We ran r²SCAN on Sc2 Y1 Zr2 in P4/mbm and found that its mean spins with what they induce (Zr) is 0.57 μB. When Fe3 O12 Sr4 Zn1 in Im3̄m is calculated with r²SCAN+U, the mean Bader charge (Sr) is 1.64 e, the mean Bader charge (Zn) is 1.46 e, the mean Bader charge (Fe) is 1.97 e and the mean Bader charge (O) is -1.16 e. We ran HSE06 on Ba2 Hf1 O6 Pu1 in R3̄ and found that its theoretical least direct gap is 3.78 eV. When Np1 Se8 Tl3 Y3 in R3̄m is calculated with r²SCAN+rVV10, the magnetic moment is 0.00 μB/atom. When S4 Sc3 Y2 in P3̄m1 is calculated with r²SCAN, the mean Bader basin volume (Y) is 14.8 Å³, the mean Bader basin volume (Sc) is 17.0 Å³ and the mean Bader basin volume (S) is 25.7 Å³. When C4 I8 O1 Y9 in Pmmn is calculated with r²SCAN+rVV10, the width of hyperbolic range is 0.30 eV and the mean interband ε2 from 800 to 2500 nm is 1.5. We ran r²SCAN on Bi4 F13 Fr1 in I4̄ and found that its mean Bader basin volume (Fr) is 36.0 Å³, its mean Bader basin volume (Bi) is 17.4 Å³ and its mean Bader basin volume (F) is 14.2 Å³. When Al1 Ga1 Ir1 Ru1 in Pmmm is calculated with r²SCAN, the absorption of a small sphere in water (400 to 700 nm) is 15 μm²/μm³ and the absorption of a small sphere in water (700 to 1350 nm) is 12 μm²/μm³. When In2 Pd5 Ti1 in I4/mmm is calculated with r²SCAN, the shear modulus is 59.1 GPa, the Young's modulus is 158 GPa, the Poisson ratio is 0.33, the density is 10.5 g/cm³, the hydrostatic bulk modulus is 158 GPa and the universal anisotropy index is 0.83. We ran r²SCAN shifted to the HSE06 gap on Bi2 F8 Zn1 in C2/m and found that its refractive index at long wavelengths is 1.70, its electronic permittivity is 2.90, its refractive index at 589 nm is 1.73, its birefringence at long wavelengths is 0.023, its birefringence at 589 nm is 0.022 and its Abbe number is 43. We ran r²SCAN on CaIrO3 in P6322 and found that its absorption of a small sphere in water (400 to 700 nm) is 2.9 μm²/μm³ and its absorption of a small sphere in water (700 to 1350 nm) is 15 μm²/μm³. When Br6 Ca1 Mg1 Rb2 in Fm3̄m is calculated with r²SCAN, the r2SCAN gap without the coupling is 4.88 eV. We ran r²SCAN+U on Mn1 O7 Te1 V2 in P1̄ and found that its mean spins with what they induce (Mn) is 5 μB. When C3 W2 Zr2 in C2/m is calculated with r²SCAN (remark: metallic, and in good metals electrons carry most of the heat), the bulk over shear modulus is 1.82, the longitudinal sound speed is 6.20 km/s, the transverse sound speed is 3.49 km/s, the mean sound speed is 3.89 km/s, the Debye temperature is 490 K and the minimum lattice thermal conductivity is 1.3 W/(m K). We ran r²SCAN+rVV10 on Nb2 Te9 in P1̄ and found that its gap slope with pressure is -216 meV/GPa, its theoretical gap slope with log volume is 3.49 eV, its theoretical least direct gap slope with log volume is 3.28 eV and its hydrostatic bulk modulus is 16.1 GPa. When Ti12In3Al in P4/mmm is calculated with r²SCAN, the electrons per atom (filled shells, Ti 3d) is 2.9, the band centre from the Fermi level (filled shells, Ti 3d) is -1.46 eV, the electrons per atom (filled shells, In 5s) is 1.2, the band centre from the Fermi level (filled shells, In 5s) is -6.39 eV, the electrons per atom (filled shells, In 5p) is 2.9 and the band centre from the Fermi level (filled shells, In 5p) is -2.44 eV. We ran r²SCAN shifted to the HSE06 gap on spinel ZnCr₂S₄ and found that its direct absorption at 589 nm is 0.31 per μm and its efficiency of an ideal solar cell 0.5 μm thick by direct absorption is 12.8 %. When MgInRhO4 in P4122 is calculated with r²SCAN, the electron effective mass is 1.00 m_e. When Ni2 Si2 Ti1 in I4/mmm is calculated with r²SCAN, the nearest neighbours (Ni–Si) is 2.24 Å and the nearest neighbours (Ti–Si) is 2.78 Å. We ran r²SCAN on Ba2Sr6PdAu in Fm-3m and found that its shear modulus is 10.8 GPa, its Young's modulus is 27.3 GPa, its Poisson ratio is 0.26, its density is 3.84 g/cm³, its hydrostatic bulk modulus is 18.8 GPa and its universal anisotropy index is 0.09. We ran r²SCAN on Nb1 Pt2 Zn1 in P4/mmm and found that its wavelength (dip in reflectance) is 400 nm and its reflectance (dip in reflectance) is 48 %. We ran r²SCAN on Al2 Fe5 W1 in I4/mmm and found that its shear modulus is 66.8 GPa, its Young's modulus is 172 GPa, its Poisson ratio is 0.29, its density is 8.48 g/cm³, its hydrostatic bulk modulus is 131 GPa and its universal anisotropy index is 3.4. When Bi2 O6 Rh1 Sc1 in P2₁/c is calculated with r²SCAN, the energy above hull is 35 meV/atom, the cohesive energy is 4.91 eV/atom, the density is 8.74 g/cm³ and the formation energy with spin-orbit coupling is -1.706 eV/atom. When Au3 Ca1 Ga2 in C2/m is calculated with r²SCAN, the resistivity times mean free path along worst axis is 32.8 ×10⁻¹⁶ Ω m².